DFT results

Q: What does HSE06 hybrid DFT give for palladium on a lattice site in diamond cubic silicon (Fd-3m, #227) (charge +1, spin 1/2, about C3v symmetry, nucleus: Si with 4 Si at 2.35 to 2.37 Å, 7.83 Å from the atom with the most spin, mean of 3 alike) (remark: the isotropic part lacks core polarization)?
A: The isotropic ²⁹Si hyperfine parameter A_iso is -6.77 MHz and the anisotropic ²⁹Si hyperfine constant b (A∥ = a + 2b) is -1.64 MHz.